[r2SCAN ΔSCF on r2SCAN+rVV10 geometries] amorphous InGaZnO4 with 6.9 OH per nm², surface Ga atom (bonded to 3 O, and to Cl of the adsorbate; 1.2 Å below the adsorbate-free surface's top heavy atom) beside reacted SiHCl3 (split into Cl2HSi (on O) and Cl (on Ga)), coverage 0.86 per nm² (remark: its lab check passed, but had no case like this; one small patch, and a learned potential made the glass; the surface is metastable, as it has a lower form; its calibration, in a metal, may not carry over; other products may be lower): Ga 2p3/2 core-electron binding energy (CEBE) from the adsorbate-free substrate's vacuum level on a scale anchored to one measured line = 1122.49 eV